Within DFT-r2SCAN, Cd3ZnS4 [R3m] (remark: without LO-TO splitting) is found to have a highest Γ-point phonon frequency of 327 cm⁻¹. Cd2Br3Cl3 [C2, monoclinic] (pressure: 1 GPa) was studied in DFT-PBEsol (remark: without LO-TO splitting), where its highest Γ-point phonon frequency equals 263 cm⁻¹.